Calculated properties

[r²SCAN] Cu5NiSn2 (R3m): length of lattice vector a = 4.267 Å, lattice parameter c = 20.91 Å, volumetric mass density = 9.274 g/cm³, mean nearest-neighbor separation = 2.591 Å
[mBEEF] LaYNi4Ga2 (P-6m2): E_form = -0.60 eV per atom
[r²SCAN] AgPt7 (R-3m), on the lattice of AgCu7: N(E) within ~0.2 eV of E_F = 1.104 states/eV per atom
[PET-OMat-S (machine-learned potential)] Pb6S5 (C2/m): lowest optical phonon frequency at Γ (imaginary shown as negative) = 19.67 1/cm
[B1WC] calcium hydride fluoride (CaHF) (P4/nmm): calculated lowest direct bandgap = 3.649 eV
[rMS-RPBEl] Mn4Fe2PtNi3 (P4mm): N(E) within ~0.2 eV of E_F = 0.831 states/eV per atom, spin polarisation of the electronic states near the Fermi level = 18.98 %, largest atomic spin magnetic moment = 3.484 Bohr magnetons
[PBEsol+DMFT] Sr2WTiO6 (C2/m), uniaxial strain ∥ [100]: -0.8%: calculated band gap = 0.00 eV
[HSE] Cr2MoNb2N5 (P1) (remark: doubtful): net magnetization = 0.30 μ_B/atom
[DFT-LDA] TiIrCoCu (F-43m), in the TiIrCoAl lattice: net magnetization = 0.09 μ_B/atom
[GGA-PBEsol] RbCoCrF6 (P312): volumetric mass density = 3.553 g/cm³, mean nearest-neighbor separation = 2.025 Å, length of lattice vector a = 5.262 Å, lattice parameter c = 6.048 Å, average of the 6 shortest interatomic distances from the Co site = 2.032 Å
[r²SCAN] IrPt5Cu4 (P4/mmm): bulk modulus B = 231 GPa
[PET-MAD-S 1.6 (machine-learned potential)] Ti4AlC2Se (P-6m2): single-crystal elastic constant C44 = 131.2 GPa, ν_VRH = 0.175, v_L (polycrystal) = 7.722 km/s, speed of sound (shear waves, polycrystal) = 4.847 km/s, Debye temperature from elastic constants = 664.1 K
[HSE06+D3(BJ)] C10Cl4N4S4 (P21/c) (remark: doubtful: it includes the strain energy of another functional's geometry): E_form = 0.09 eV per atom
[HSE06+D3(BJ)] RePtS2Se2 (Cm), on the lattice of TaPtS2Se2: calculated band gap = 0.00 eV
[r²SCAN] PtAuAg2 (R-3m), uniaxial strain ∥ [0001]: -2.4% (remark: doubtful): E_strained − E_unstrained = 4.754 meV per atom
[SOGGA] Tl2CoSnTe4 (I-42m): N(E) within ~0.4 eV of E_F = 0.431 states/eV per atom, largest atomic spin magnetic moment = 2.085 Bohr magnetons
[PBE+U] Mn2Hg2OF6 (Fd-3m): E_form = -2.21 eV per atom
[rVV10] C12H12S4 (P21/c): calculated band gap = 1.31 eV
[PET-OMat-S (machine-learned potential)] Co2Pd2Mn (I4mm): lowest optical phonon frequency at Γ (imaginary shown as negative) = 94.42 1/cm
[HSE] Pt2BiN3 (P21): calculated band gap = 0.00 eV
[r²SCAN] PbGeSi4N8 (I-4), +3% [100]/[001] shear strain: calculated band gap = 2.18 eV
[GGA-PBEsol] AlPS2Se2 (P1): cell volume per atom = 23.8 Å^3/atom
[HSEsol] AgCd2AlS4 (Ama2): calculated band gap = 1.83 eV
[GGA-PBEsol] BaZn2 (Imma): cell volume per atom = 24.4 Å^3/atom
[r²SCAN] UIrGa5 (P4/mmm), ε = +1.5% along [100], all other strain components zero: mean nearest-neighbor separation = 2.662 Å, shortest U nearest-neighbour distance = 2.933 Å, maximum first-shell bond length around uranium = 3.338 Å
[GGA-PBEsol] Ti2CoSi2 (P4/mbm): single-crystal elastic constant C33 = 292.3 GPa, single-crystal elastic constant C44 = 141.1 GPa, ν_VRH = 0.225, v_L (polycrystal) = 8.100 km/s, speed of sound (shear waves, polycrystal) = 4.824 km/s, Debye temperature from elastic constants = 668.9 K
[SevenNet-l3i5 (machine-learned potential)] BaPtBiO6 (P-31c): E_form = -1.22 eV per atom
[GGA-PBEsol] Fe2Ni9As (P4/mmm): cell volume per atom = 10.8 Å^3/atom
[GGA-PBEsol] Ti2Pt3 (Cmcm), in the Ti2Ni3 lattice: N(E) within ~0.2 eV of E_F = 0.782 states/eV per atom
[HSE12s] Hf2Zr2Se7Te (Cm), +2% uniaxial strain along [001]: calculated lowest direct bandgap = 0.361 eV
[PBEsol+SOC] CmS2 (P21/m): largest atomic spin magnetic moment = 6.349 Bohr magnetons, highest atom-resolved orbital moment m_L in absolute value = 0.091 Bohr magnetons
[HSE06+D3(BJ)] C6H3F3 (C2/c), at a pressure of 1.5 GPa (remark: doubtful): hole eff. mass (directional harmonic avg.) = 3.421 mₑ